Calculated properties

| compound | symmetry | case | method | remark | result |
|---|---|---|---|---|---|
| MgCuSb (magnesium copper antimonide) | Cmc2₁, No. 36 | Bi incorporated on the Sb sublattice, 1-in-8 replacement | DFT-LDA | doubtful: it includes the strain energy of another functional's geometry | energy of substitution 0.56 eV |
| Sr2As | I4/mmm | (100) surface, 9.5 Å film | HSE06 hybrid DFT | doubtful: it includes the strain energy of another functional's geometry | specific surface energy 0.36 J/m2 |
| La6PS5 | C2/m | (010) surface, 6.2 Å film | r2SCAN meta-GGA | - | specific surface energy 1.01 J/m2 |
| Zn₂Mg₂S₃Se | Amm2, No. 38 | - | DFT (PBEsol) | - | cell volume per atom 21.7 Å3/atom |